First-principles data

| formula | space group | method | result |
|---|---|---|---|
| Ga2PtPd5 | #55 | r²SCAN | ε″ (interband, 0.5 eV) 32; ε″ (interband, 0.75 eV) 29; ε″ (interband, 1 eV) 26; ε″ (interband, 1.25 eV) 25; ε″ (interband, 1.5 eV) 26; ε″ (interband, 2 eV) 34 |
| InIrTiMg | #99 | r²SCAN | calculated E_g^SOC 0.00 eV |
| SnZn3Ca2 | #69 | r²SCAN | CIELAB lightness L* 82; redness (a*) -1; b* value 12; chroma (C*_ab) 12 |
| ZnFeCr2N | #123 | r²SCAN | C_abs/V of a small sphere in water (400–700 nm) 14 μm²/μm³; C_abs/V of a small sphere in water (700–1350 nm) 3.6 μm²/μm³ |
| Sc4NiZn3 | P4/mmm | r²SCAN | NN Sc–Ni separation 2.76 Å; NN Sc–Zn separation 2.86 Å |
| PdNiBa6 | #163 | r²SCAN | Fermi-level density of states 0.63 per eV per atom |
| SnSc3Rb3Se8 | #166 | r2SCAN+rVV10 | average volume per atom 29 Å³ per atom |
| MnBr2Cl2 | #15 | r2SCAN+U+rVV10 | electron effective mass along [101] 0.20 m_e |
| Ba4Si2Te5Se3 | #1 | r2SCAN+rVV10 | m_e* 0.70 m_e |
| Sc3RhPdPtGa3 | P-6 | r²SCAN | R(450 nm) 44 %; R(550 nm) 52 %; R(633 nm) 50 %; R(650 nm) 50 % |
| Cu7Y2 | #166 | r²SCAN | R(450 nm) 52 %; R(550 nm) 61 %; R(633 nm) 68 %; R(650 nm) 69 % |
| Mg4Ir2Au | I4/mmm | r²SCAN | Fermi-level density of states 0.28 per eV per atom |
| RhNiZnO4 | #74 | HSE | calculated spin-resolved band gap (one channel) 3.21 eV |
| HfIn3Y3Se8 | #166 | r2SCAN+rVV10 | Pugh ratio (K/G) 1.49; longitudinal sound velocity v_L 3.59 km/s; shear wave velocity 2.14 km/s; average elastic wave velocity v_m 2.37 km/s; Debye temperature θ_D 230 K; κ_min 0.47 W/(m K) |
| Y2V3Ge4 | P21/c | r²SCAN | Y 4d PDOS per atom integrated over occupied states 2.3; centre of gravity of the occupied Y 4d states with respect to the Fermi energy -2.70 eV; V 3d PDOS per atom integrated over occupied states 3.9; centre of gravity of the occupied V 3d states with respect to the Fermi energy -1.59 eV; Ge 4s PDOS per atom integrated over occupied states 1.3; centre of gravity of the occupied Ge 4s states with respect to the Fermi energy -9.02 eV |
| K3Co2F7 | C2 | r2SCAN+U | E_hull 0.0 meV/atom; ρ 3.50 g cm⁻³ |